Computed values

interstitial Rb in amorphous Al2O3 (charge state +1, averaged over cells) was studied in r²SCAN (remark: not checked against measurements; a learned potential made the glass; a lower path may be missing), where its ΔE‡ for 10 Å migration from the lowest-energy site equals 4.91 eV.
interstitial Al in amorphous CaMgSi2O6 (charge state 0, averaged over cells) was studied in r2SCAN+rVV10 on r2SCAN geometries (remark: not checked against measurements; a learned potential made the glass; charge or spin leaves the guest in some cells; a lower path may be missing), where its ΔE‡ for 10 Å migration from the lowest-energy site equals 3.86 eV.